Calculated properties

Task: estimate the r2SCAN-D4//ωB97X-D3(BJ) result for dissociative electron attachment to gas-phase Ti(SH)₂ forming SH⁻ and Ti(SH) (remark: not checked against measurements).
Answer: thermodynamic energy threshold E_thr at 0 K 1.51 eV

Task: estimate the ωB97M-V//ωB97X-D3(BJ) result for the gas-phase dissociative ionization e⁻ + Ta(vinyl)Cl4 → TaCl4⁺ + C2H3 + 2 e⁻ (remark: not checked against measurements).
Answer: thermodynamic energy threshold E_thr at 0 K 9.90 eV

Q: What does ωB97M-V//ωB97X-D3(BJ) give for dissociative electron capture by gaseous ZnI₂ to give ZnI⁻ and atomic iodine (remark: not checked against measurements)?
A: The thermodynamic energy threshold E_thr at 0 K is 0.79 eV.

Q: What does CCSD(T)//ωB97X-D3(BJ) give for the gas-phase dissociative electron attachment e⁻ + AlH(SiMe3) → AlH + SiMe3⁻ (remark: not checked against measurements)?
A: The thermodynamic energy threshold E_thr at 0 K is 0.58 eV.

Task: estimate the r2SCAN-D4//ωB97X-D3(BJ) result for the gas-phase dissociative ionization e⁻ + Sb(vinyl)Cl2 → Sb(vinyl)Cl + Cl⁺ + 2 e⁻ (remark: not checked against measurements).
Answer: thermodynamic energy threshold E_thr at 0 K 16.35 eV

Q: What does ωB97M-V//ωB97X-D3(BJ) give for dissociative electron capture by gaseous GeF(OH) to give Ge(OH)⁻ and atomic fluorine (remark: not checked against measurements)?
A: The thermodynamic energy threshold E_thr at 0 K is 5.14 eV.

Q: What does PBE0-D3(BJ)//ωB97X-D3(BJ) give for the gas-phase dissociative electron attachment e⁻ + B(O)H → BH + O⁻ (remark: not checked against measurements)?
A: The thermodynamic energy threshold E_thr at 0 K is 8.24 eV.

Task: estimate the PBE0-D3(BJ)//ωB97X-D3(BJ) result for Cl⁺ fragment ion production via e⁻ + LaCl₂I → LaClI + Cl⁺ + 2e⁻ in the gas phase (remark: not checked against measurements).
Answer: thermodynamic energy threshold E_thr at 0 K 18.19 eV

Q: What does ωB97M-V//ωB97X-D3(BJ) give for the gas-phase dissociative electron attachment e⁻ + TaCl5(thf) → TaCl5⁻ + THF (thf: tetrahydrofuran) (remark: not checked against measurements)?
A: The thermodynamic energy threshold E_thr at 0 K is -1.58 eV.

Task: estimate the B2GP-PLYP-D3(BJ)//ωB97X-D3(BJ) result for the electron-attachment-induced cleavage of vapor-phase CCl₄ into neutral CCl₃ and the atomic chlorine anion (remark: not checked against measurements).
Answer: thermodynamic energy threshold E_thr at 0 K -0.71 eV

Q: What does PBE0-D3(BJ)//ωB97X-D3(BJ) give for the gas-phase dissociative electron attachment e⁻ + SiCl3(dmae) → SiCl2(dmae)⁻ (as loosely held pieces) + Cl (dmae: 2-dimethylaminoethoxo) (remark: not checked against measurements)?
A: The thermodynamic energy threshold E_thr at 0 K is 2.36 eV.

Q: What does ωB97M-V//ωB97X-D3(BJ) give for the gas-phase dissociative ionization e⁻ + TiMeF3 → TiMeF2⁺ + F + 2 e⁻ (remark: not checked against measurements)?
A: The thermodynamic energy threshold E_thr at 0 K is 14.33 eV.